{"formula": "MoF₆/Co(0001), clean surface", "case": "coverage 1.19 per nm², intact", "xc": "rev-vdW-DF2", "remark": "at best metastable, as a reacted form is lower in r2SCAN+rVV10", "minimum F-Co distance between adsorbate F and surface Co [Å]": 2.06}